Computed values

the reaction Ir(hfac)(CO)2(g) + 1/2 BH3(g) → Ir(s) + 1/2 BH2OC(CF3)(CHC(CF3)(O))(g) + 1/2 Hhfac(g) + 2 CO(g) (Hhfac: hexafluoroacetylacetone (enol), hfac: hexafluoroacetylacetonate) was studied in RPBE//rev-vdW-DF2 (remark: this method missed its lab check, putting depositions too far uphill), where its E<sub>elec</sub>(products) − E<sub>elec</sub>(reactants) equals 0.54 eV, its reaction free energy at 200 °C with each gas at 1 bar equals -0.59 eV, its reaction free energy at 300 °C with each gas at 1 bar equals -0.81 eV and its reaction free energy at 400 °C with each gas at 1 bar equals -1.03 eV.

Within HSE06 (partly with r²SCAN force constants) + T-matrix and Boltzmann transport, a Hf<sub>Ga</sub> center in indium gallium zinc oxide in R3m (ordered model, q = +1, n<sub>def</sub> = 1×10²⁰ cm⁻³, without phonon-carrier scattering) (remark: the same calculation in r2SCAN missed its lab check on dopants that give free carriers; the defect's scattering is probably a little low; the real, disordered material conducts heat much less well) is found to have a mean defect scattering rate of 1.5 THz phonons of 2.5 ns⁻¹.

Within HSE06-D3(BJ)//r²SCAN+rVV10, the ligand transfer F* + SiCl4 → Cl* + SiFCl3, which hands Cl to a top In atom (originally bonded to 6 F; already with 1 Cl in place of as many F) on InF3(01-12) (1.17 nm² cell) (remark: r2SCAN+rVV10 missed its lab check on barriers; a lower path may exist) is found to have a ΔE‡ relative to the adsorbed state of 0.70 eV and an E<sub>TS</sub> − E<sub>separated</sub> reactants of 0.21 eV.

Within r²SCAN on r²SCAN+rVV10 geometries, the reaction P=O + H2 → P(H)-OH of one molecule with one P=O bond in Si<sub>32</sub>P<sub>4</sub>O<sub>74</sub> model of phosphosilicate glass with one phosphorus atom per eight silicon atoms (one site chosen for a low-lying TS, bond length 1.46 Å, attacked P neighbors: 4 O, double-bond O neighbors: 1 P) (remark: the same calculation in r2SCAN+rVV10 missed its lab check on reaction energies; the glass is a bond-switching model) is found to have an energy of reaction from the separated gas molecule and glass, negative when energetically favored of 1.05 eV.

The etch step (*N)2HfF2 + HCl(g) → (*N)HfClF2 + *NH (HCl breaking the Hf-N back bond; once the site has reacted with 1 HF; Hf in place of the reacting Si atom; the site also has a dative bond to *NH; the site also has a dative bond to *NH2) on β-Si<sub>3</sub>N<sub>4</sub>(0001) (NH<sub>2</sub>: 6.0 nm⁻², NH: 6.0 nm⁻²) (in-plane cell area of 1.50 nm²) was studied in r²SCAN+rVV10 (remark: not checked against measurements; a proton is already shared or passed in the adsorbed state), where its adsorption energy E<sub>ads</sub> before reaction (negative = exothermic) equals -1.20 eV.

Within DFT-PBEsol, Sn-doped polar orthorhombic Hf<sub>0.5</sub>Zr<sub>0.5</sub>O<sub>2</sub> (Pca2₁) with Sn on 6.25% of cation sites ((001) epitaxial film, 0% biaxial strain, alloy modeled by one Hf<sub>15</sub>Zr<sub>15</sub>Sn<sub>2</sub>O<sub>64</sub> SQS, polarization reversal of 32 formula units along the lowest path found without constraints) (remark: not checked against measurements) is found to have a ferroelectric switching energy barrier of 33.4 meV per formula unit.

Within HSE06-D3(BJ)//r²SCAN+rVV10, the reaction PH2* + H* → PH* + H2(g) (elimination from an adsorbed fragment; the group's H leaves with the other site's H) at two bonded surface atoms (Ge-PH2 and Ge-H) on Ge(110) with H termination away from the reaction site (surface supercell of 1.36 nm²) (remark: not checked against measurements) is found to have a reaction energy to the separated products at the best site found of 1.66 eV.

the reaction MoH2(cyclo[CCHCHCHCH])(Cp)* → MoH2(Cp)* + cyclo[CCHCHCHCH]* on Mo/Si-terminated tetragonal MoSi2(110) was studied in r²SCAN+rVV10//rev-vdW-DF2 (remark: the same calculation in rev-vdW-DF2 missed its lab check; an adsorbate's ring lies on the surface, and has nearly left its metal), where its E<sub>a</sub> from the adsorbed reactant equals 1.75 eV.

A Zn atom (bonded to 4 O at 1.88 to 2.13 Å) in amorphous indium gallium zinc oxide with an atomic ratio of In:Ga:Zn = 2:3:1 (sample 4, generated by quenching, no defect introduced) was studied in LAK on r²SCAN geometries (remark: such values missed their lab check; a learned potential made the glass; the sign means little, as η is near 1), where its zinc-67 quadrupolar coupling C_Q equals 21.8 MHz.

oxygen vacancy in amorphous mixed Ga–Zn oxide, metal ratio Ga:Zn = 1:1 (independent structural model 4 with 162 atoms) was studied in HISS + transition-state theory with r²SCAN prefactors (remark: a learned potential made the glass; not checked against measurements; corrected for the glass's own relaxation), where its base-10 logarithm of the diffusivity prefactor D<sub>0</sub> in cm²/s in the +2 charge state, 100–400 °C equals -0.8.

Within optB86b-vdW, a bilayer of α-In2Se3-type In2Te3 (fourfold side down) in AbBcA BaAcB stacking (stacking sequence read from the bottom up, capital letters denote anions) (remark: not checked against measurements; rough, as the gap is nearly or fully closed; a layer's own planes slip at some shifts, so it may keep its form only by symmetry; sensitive to the choice of valence shells) is found to have a perpendicular distance between facing atomic planes of neighbouring layers of 3.145 Å.

Within HSE06 on r²SCAN+rVV10 geometries, Be/Ge co-doped rocksalt AlN with 8.33% Be and 8.33% Ge on the cation sites (unstressed, disorder represented by a single Al<sub>40</sub>Be<sub>4</sub>Ge<sub>4</sub>N<sub>48</sub> quasirandom cell) (remark: not checked against measurements) is found to have a VBO vs. wurtzite phase, anion-site alignment of 0.52 eV and a conduction-band offset relative to the wurtzite phase, aligned at the anions of 0.09 eV.

Within optB88-vdW//rev-vdW-DF2, the dissociation step *SiH<sub>3</sub>SiHSiH<sub>2</sub> → *SiH<sub>3</sub>SiH + *SiH<sub>2</sub> on the (110) facet of CoSi<sub>2</sub> terminated by both Co and Si (remark: the same calculation in rev-vdW-DF2 missed its lab check; the saddle has no imaginary mode on a rigid slab; the barrier may be too low, as DFT didn't follow the whole path) is found to have an E<sub>a</sub> from the adsorbed reactant of 0.21 eV.

a single In adatom at a close-packed step of Nb(110) was studied in DFT-PBEsol, where its ΔE(terrace → step foot) equals -0.896 eV.

Within HSE06 ΔSCF on r²SCAN+rVV10 geometries, a surface O atom (bonded to H and 3 La; donating an H bond to O; 0.1 Å below the adsorbate-free surface's top heavy atom) beside the adsorbed product of the step O-H* + O-Hf(C5H5)(NMe2)2* → (O)2Hf(C5H5)(NMe2)* + HNMe2 (earlier: HfCp(NMe2)3 binds at O-H and loses NMe2 as HNMe2) on hexagonal La<sub>2</sub>O<sub>3</sub>(0001) hydroxylated to 10.0 OH groups/nm² (at a coverage of 0.83/nm²) (remark: its lab check passed, but had no case like this; one of several forms of this termination; the surface is metastable, as it has a lower form; the product may have lower forms; a little less sure, as it converged slowly) is found to have a BE(O 1s) relative to E<sub>vac</sub> of the surface prior to adsorption (single-line experimental calibration) of 533.91 eV.

Within HSE06 on r²SCAN+rVV10 geometries, Zn-substituted rocksalt CaO (8 Zn_Ca per 16-f.u. cell) (one special quasirandom structure, stress-free, space group P1) (remark: not checked against measurements) is found to have a computed energy gap of 3.84 eV.